First-principles data

1. ordered SnS1.5Se0.5 (P1): DFT (LDA) (remark: doubtful: it includes the strain energy of another functional's geometry) configurational energy (P-1 ordering taken as zero) 1.931 meV per atom